Computed values

compound & symmetry & system & theory & remark & result \\
\hline
PtGeTe & Pca2$_{1}$ & - & MACE-MPA-0 (machine-learned potential) & - & formation energy -0.5 eV/atom \\
C$_{6}$NH$_{6}$Br$_{3}$ & P2$_{1}$/m & sulfur atom occupying a bromine lattice site (S$_{Br}$) (site 1 of 3), substitution level 1/6 & SevenNet-l3i5+D3(BJ) (machine-learned potential) & - & energy of substitution 0.8 eV \\
BaCuCoF$_{6}$ & C2 & neutral copper self-interstitial (Cu$_{i}$), 27 atoms per supercell & DFT (r2SCAN) & - & total spin moment m$_{s}$ of the cell 11 μ_B; highest spin magnetic moment among all atomic sites 2.690 μ_B \\
HfSnGe$_{2}$O$_{8}$ & Imm2 & - & hybrid DFT (HSE06) & - & cell volume per atom 11 Å^3/atom \\
Cu & - & vanadium on a lattice site, doped with 12.5% vanadium & r²SCAN+SOC & - & D(E) averaged from about 0.4 eV below to about 0.4 eV above E$_{F}$ 0.469 states/eV per atom; total spin moment m$_{s}$ of the cell 3.057 μ_B; highest spin magnetic moment among all atomic sites 2.288 μ_B; maximum absolute local orbital moment 0.015 μ_B \\
BaCuZnAl & R3m & silicon atom occupying an aluminum lattice site (Si$_{Al}$), substitution level 1/8 & DFT (r2SCAN) & - & D(E) averaged from about 0.4 eV below to about 0.4 eV above E$_{F}$ 0.524 states/eV per atom \\
TaPt$_{2}$Se$_{3}$Te$_{3}$ (010) & Cm & film thickness 7.7 Å & hybrid DFT (HSE06) & - & ionization potential 5.3 eV \\
Hf$_{3}$Ge$_{2}$ & P4/mbm & vanadium atom occupying a germanium lattice site, substitution level 1/12 & HSEsol & - & D(E) averaged from about 0.4 eV below to about 0.4 eV above E$_{F}$ 0.463 states/eV per atom \\
Mg$_{2}$Pb$_{3}$S$_{3}$Se$_{2}$ (11$\bar{2}$0) & R3m & film thickness 4.0 Å & PET-OMAD-S (machine-learned potential) & - & surface energy σ 0.3 J m⁻² \\
MgLa$_{14}$Bi & P4/mmm & neutral antisite magnesium on the lanthanum sublattice (Mg$_{La}$) (site 5 of 5), 32-atom supercell, referenced to the pure elements & hybrid DFT (HSE06) & doubtful: it includes the strain energy of another functional's geometry & defect formation energy -0.1 eV \\
Hf$_{5}$Mn$_{4}$Fe & P4/mmm & - & DFT (r2SCAN) & - & cell volume per atom 17 Å^3/atom \\
Pt7Ag4 & C2/m & (100) surface, 8.9 Å film & hybrid DFT (HSE06) & - & D(E) averaged from about 0.2 eV below to about 0.2 eV above E$_{F}$ 0.625 states/eV per atom \\
Ag$_{4}$Cu (0001) & R$\bar{3}$m & film thickness 11.4 Å & DFT (r2SCAN) & - & D(E) averaged from about 0.2 eV below to about 0.2 eV above E$_{F}$ 0.270 states/eV per atom \\
LiBaBO$_3$ & P2$_1$/c & substitutional zinc impurity at the boron site, Zn doping level: 25% & DD-RSH-CAM & doubtful & calculated largest gap near E$_{F}$ 4.212 eV \\
Mg$_{2}$InAsN$_{4}$ & Pmn2$_{1}$ & - & hybrid DFT (HSE06) & - & calculated band gap E$_{g}$ 3.0 eV \\
InGa$_{7}$AsP$_{7}$ & Pm & mid pair & DFT (r2SCAN) & doubtful: the cells may differ in a second way, such as a distortion that only some of them made, so their differences needn't come from the stated change & pair binding energy (negative = bound) 0.096 eV \\